Simulation summary

DFT-r2SCAN predicts that Ti2WRe5 [R-3m] has a net magnetic moment μ of 0.00 μB/atom.
r2SCAN+U predicts that the thallium copper oxide TlCuO₂ [Cmcm] has a net magnetic moment μ of 0.00 μB/atom.
r2SCAN+rVV10 gives TlSe-type In₀.₅Ga₀.₅Te a net magnetic moment μ of 0.00 μB/atom.
DFT-r2SCAN gives PtAl₄ intermetallic [C2/m] a net magnetic moment μ of 0.00 μB/atom.
DFT-r2SCAN predicts that ScHf₂Ir₂PtBiSb₂ [Imm2] has a net magnetic moment μ of 0.00 μB/atom.
DFT-r2SCAN gives CuAlTeS [Cc] a net magnetic moment μ of 0.00 μB/atom.
DFT-r2SCAN gives the titanium molybdenum carbide Ti₃MoC₄ [P6₃/mmc] a net magnetic moment μ of 0.00 μB/atom.
DFT-HSE06 gives BaSr₂Ge₃O₉ [P1̄] a net magnetic moment μ of 0.00 μB/atom.
r2SCAN+rVV10 predicts that the lithium magnesium copper germanide Li₅Mg₂Cu₄Ge₄ [F4̄3m] has a net magnetic moment μ of 0.00 μB/atom.
DFT-r2SCAN predicts that Mn4SbTe4 [I-4] has a net magnetic moment μ of 1.89 μB/atom.
r2SCAN+rVV10 gives Sn2SbAsTe2 [P3m1] a net magnetic moment μ of 0.00 μB/atom.
DFT-HSE06 gives the potassium lutetium magnesium sulfide KLuMg₄S₆ [R3̄m] a net magnetic moment μ of 0.00 μB/atom.
r2SCAN+rVV10 predicts that InTaWAsSe2 [P3m1] has a net magnetic moment μ of 0.00 μB/atom.
r2SCAN+U gives the zinc nickel oxide Zn₁₀Ni₃O₁₆ [Pmn2₁] a net magnetic moment μ of 0.00 μB/atom.
DFT-r2SCAN predicts that Na6NiSi2 [P-3m1] has a net magnetic moment μ of 0.00 μB/atom.
DFT-r2SCAN gives the nickel boride NiB₁₂ [R3̄m] a net magnetic moment μ of 0.00 μB/atom.